cubic Fe-Rh-Pd compound Fe4Rh3Pd (Im-3m, cubic), transition: Curie by r2SCAN linear response -> linear-response mean-field estimate of the Curie point 860 K, θCW (linear response) 860 K
cubic iron cobalt germanide (Fe5CoGe2) (Pn-3m, cubic), transition: Curie by r2SCAN linear response -> linear-response mean-field estimate of the Curie point 1607 K, θCW (linear response) 1564 K, spin-wave bandwidth (linear response) 789 meV